Rb4MnSe3 (Cc, #9) / DFT-r2SCAN / density 3.05 g/cm³ / energy above competing phases 145 meV/atom / cohesive energy 2.86 eV/atom
Na3SbO4 (sodium orthoantimonate) (P2/c, #13) / DFT-r2SCAN / density 4.36 g/cm³ / energy above competing phases -101 meV/atom / cohesive energy 3.97 eV/atom
Nb2OsB2 (P4/mnc) / DFT-PBE / density 10.97 g/cm³ / energy above competing phases 21 meV/atom / cohesive energy 7.60 eV/atom / states at Fermi level 0.50 per eV per atom
Ta3WB3 (Cmcm, #63) / DFT-PBE / density 14.73 g/cm³ / energy above competing phases 126 meV/atom / cohesive energy 7.96 eV/atom / states at Fermi level 0.29 per eV per atom
Mn7ThO12 (Im-3, #204) / DFT-r2SCAN / density 6.38 g/cm³ / cohesive energy 5.48 eV/atom / states at Fermi level 0.18 per eV per atom
ScTiPt2 (Fm-3m, #225) / DFT-PBE / density 11.78 g/cm³ / energy above competing phases 105 meV/atom / cohesive energy 6.09 eV/atom / states at Fermi level 1.12 per eV per atom
Cs2AuSn (I-42m, #121) / DFT-r2SCAN / density 4.62 g/cm³ / energy above competing phases 53 meV/atom / cohesive energy 2.35 eV/atom
EuNbO4 (I41/amd) / DFT-r2SCAN / density 5.63 g/cm³ / energy above competing phases 128 meV/atom / cohesive energy 6.36 eV/atom
SmTmO3 (Pnma, #62) / DFT-PBE / density 8.51 g/cm³ / energy above competing phases 51 meV/atom
CaNi4B (P6/mmm, #191) / DFT-r2SCAN / density 6.48 g/cm³ / energy above competing phases -10 meV/atom / cohesive energy 4.76 eV/atom / states at Fermi level 0.52 per eV per atom
Ba3SrCuO5 (Imm2) / DFT-r2SCAN / density 5.93 g/cm³ / energy above competing phases 22 meV/atom / cohesive energy 5.04 eV/atom
cubic KBH4 (F-43m) / DFT-r2SCAN / density 1.23 g/cm³ / energy above competing phases 6 meV/atom / cohesive energy 3.18 eV/atom [experiment: density 1.178 g/cm³ (cubic)]